Compound & Space group & Case & Method & Result \\
\hline
Ti2CN & P4/mmm & - & r2SCAN meta-GGA & atomic volume 10 Å^3/atom \\
ScBi2FeO6 & R3 & uniaxially strained by +2.4% along [0001] & MACE-MPA-0 (machine-learned potential) & total energy per atom referenced to zero strain 3.324 meV atom⁻¹; uniaxial stress (tension positive) 3.185 GPa \\